Compound	System	Method	Remark	Result
bare ruthenium(0001)	reaction HfCp2Cl2 → Hf(C5H5)2Cl* + Cl* (HfCp2Cl2 = dichlorobis(cyclopentadienyl)hafnium) at a full inhibitor layer of butanethiol (bound by BuSH → C4H9S* + ½ H2; 5.7 per nm²), 1.57 nm² periodic slab, gas held at 10 Pa	transition-state theory on r2SCAN+rVV10	not checked against measurements; a surface atom is drawn up, over an unknown barrier; from a constrained structure, not a true saddle; the final products' energy is unknown; the inhibitors move aside, over an unknown barrier; with estimated vibrations	common logarithm of the net per-site reaction rate in s⁻¹ at 150 °C, competition from other reactions ignored -65.0; common logarithm of the net per-site reaction rate in s⁻¹ at 250 °C, competition from other reactions ignored -53.0; common logarithm of the net per-site reaction rate in s⁻¹ at 350 °C, competition from other reactions ignored -44.8
bare tungsten(110)	reaction Hf(MeCp)2Me(OMe) → C14H19HfO* + H* (by C-H scission; Hf(MeCp)2Me(OMe) = methoxo(methyl)bis(methylcyclopentadienyl)hafnium) at a full inhibitor layer of 3-hexyne (bound by hexyne → C6H9* + ½ H2; 3.4 per nm²), less one molecule per cell,, 1.48 nm² periodic slab, gas held at 10 Pa	transition-state theory on optB88-vdW//r2SCAN+rVV10	not checked against measurements; an unconfirmed saddle; assumes that the H is carried off; with estimated vibrations	common logarithm of the net per-site reaction rate in s⁻¹ at 150 °C, competition from other reactions ignored -3.4; common logarithm of the net per-site reaction rate in s⁻¹ at 250 °C, competition from other reactions ignored -3.6; common logarithm of the net per-site reaction rate in s⁻¹ at 350 °C, competition from other reactions ignored -3.6
amorphous Si3N4 with surface densities of 4.3 NH2 and 4.3 NH per nm²	reaction N-H* + HfCp(NMe2)3 → N-Hf(C5H5)(NMe2)2* + HNMe2 (HfCp(NMe2)3 = (cyclopentadienyl)tris(dimethylamido)hafnium) at a full inhibitor layer of hexafluoroacetylacetone (enol) (bound by Hhfac + NH2* → C5HO2F6* + NH3; 1.7 per nm²), 1.16 nm² periodic slab, gas held at 10 Pa	transition-state theory on optB88-vdW//r2SCAN+rVV10	not checked against measurements; a spectator ligand has slipped on or left its metal; an unconfirmed saddle; its edge-sharing tetrahedra may be unusually reactive; one patch of a glass that a learned potential made; the separated products may be too high; the slab has a lower form; with estimated vibrations	common logarithm of the net per-site reaction rate in s⁻¹ at 150 °C, competition from other reactions ignored -19.8; common logarithm of the net per-site reaction rate in s⁻¹ at 250 °C, competition from other reactions ignored -16.9; common logarithm of the net per-site reaction rate in s⁻¹ at 350 °C, competition from other reactions ignored -14.8
amorphous HfO2 film surface with an areal OH density of 6.7/nm²	reaction O-H* + HfCp(NMe2)3 → O-Hf(C5H5)(NMe2)2* + HNMe2 (HfCp(NMe2)3 = (cyclopentadienyl)tris(dimethylamido)hafnium) at a full inhibitor layer of butylamine (bound by BuNH2 + OH* → C4H10N* + H2O; 4.2 per nm²), 1.19 nm² periodic slab, gas held at 10 Pa	transition-state theory on r2SCAN+rVV10	not checked against measurements; a higher saddle may lie on the way; a spectator ligand has slipped on or left its metal; a surface atom is drawn up, over an unknown barrier; from a constrained structure, not a true saddle; one patch of a glass that a learned potential made; the separated products may be too high; the true top may be higher; with estimated vibrations	common logarithm of the net per-site reaction rate in s⁻¹ at 150 °C, competition from other reactions ignored -35.3; common logarithm of the net per-site reaction rate in s⁻¹ at 250 °C, competition from other reactions ignored -30.0; common logarithm of the net per-site reaction rate in s⁻¹ at 350 °C, competition from other reactions ignored -26.3
methylated amorphous SiO2 (a model of SiOCH), with 2.8 Si-CH3 and 1.4 OH per nm²	reaction C4H12NSi* + NH3 → C4H14N2Si + H* at a full inhibitor layer of bis(dimethylamino)dimethylsilane (bound by SiMe2(NMe2)2 + H* → SiC4H12N* + C2H7N; 0.7 per nm²), 1.45 nm² cell, gas at 10 Pa	transition-state theory on optB88-vdW//r2SCAN+rVV10	r2SCAN+rVV10 missed its lab check on layers' densities and losses; one patch of a glass that a learned potential made; the slab may have a lower form	common logarithm of the net per-site reaction rate in s⁻¹ at 150 °C, competition from other reactions ignored -13.7; common logarithm of the net per-site reaction rate in s⁻¹ at 250 °C, competition from other reactions ignored -11.1; common logarithm of the net per-site reaction rate in s⁻¹ at 350 °C, competition from other reactions ignored -9.3; common logarithm of the net per-site reaction rate in s⁻¹ at 450 °C, competition from other reactions ignored -8.0
amorphous Ta2O5 with 4.7 OH per nm²	reaction O-H* + Ru(tmm)(CO)3 → O-Ru(CO)3(tmm·H)* (Ru(tmm)(CO)3 = tricarbonyl(trimethylenemethane)ruthenium) at a full inhibitor layer of bis(dimethylamino)dimethylsilane (bound by SiMe2(NMe2)2 + H* → SiC4H12N* + C2H7N; 3.1 per nm²), less one molecule per cell,, 1.27 nm² cell, gas at 10 Pa	transition-state theory on optB88-vdW//r2SCAN+rVV10	not checked against measurements; from a constrained structure, not a true saddle; one patch of a glass that a learned potential made; the product can fall back, so it assumes a further step that takes 1 s; the slab has a lower form; with estimated vibrations	common logarithm of the net per-site reaction rate in s⁻¹ at 150 °C, competition from other reactions ignored -9.8; common logarithm of the net per-site reaction rate in s⁻¹ at 250 °C, competition from other reactions ignored -10.7; common logarithm of the net per-site reaction rate in s⁻¹ at 350 °C, competition from other reactions ignored -11.3
bare TiN(100)	reaction [C4H7O]* + MoF6 → F* + [C4H7O]MoF5* at a full inhibitor layer of butanal (bound by butanal → C4H7O* + ½ H2; 5.6 per nm²), 1.78 nm² cell, gas at 10 Pa	transition-state theory on r2SCAN+rVV10	not checked against measurements; from a constrained structure, not a true saddle; its electronic state is in doubt; other bonds change too; the adsorbed precursor is ionized, so this holds only at about one per cell; the top may be a constrained point on the way into the layer; with estimated vibrations	common logarithm of the net per-site reaction rate in s⁻¹ at 250 °C, competition from other reactions ignored 1.0; common logarithm of the net per-site reaction rate in s⁻¹ at 400 °C, competition from other reactions ignored 1.3; common logarithm of the net per-site reaction rate in s⁻¹ at 550 °C, competition from other reactions ignored 1.2
bare copper(111)	reaction C3H7Cl2Si* + H2O → C3H8Cl2Si + OH* at a full inhibitor layer of trichloro(propyl)silane (bound by Si(nPr)Cl3 → SiC3H7Cl2* + Cl*; 2.0 per nm²), 1.48 nm² periodic slab, gas held at 10 Pa	transition-state theory on optB88-vdW//r2SCAN+rVV10	r2SCAN+rVV10 missed its lab check on layers' densities and losses; includes a rearrangement of the surface	common logarithm of the net per-site reaction rate in s⁻¹ at 150 °C, competition from other reactions ignored -8.3; common logarithm of the net per-site reaction rate in s⁻¹ at 250 °C, competition from other reactions ignored -6.5; common logarithm of the net per-site reaction rate in s⁻¹ at 350 °C, competition from other reactions ignored -5.3; common logarithm of the net per-site reaction rate in s⁻¹ at 450 °C, competition from other reactions ignored -4.4